Computed values

We ran LDA on r2SCAN+rVV10 geometries on a free-standing (110)-oriented film of polar orthorhombic HfO2 (Pmn21, 5 cation layers thick) (planes indexed using lattice constants 3.4, 5.1, 3.8 Å, after adsorption of 2 H2O on each face of the 47 Å² cell) (remark: not checked against measurements; sensitive to the arrangement of H) and found that its magnitude of the difference between its faces' vacuum levels is 0.03 eV.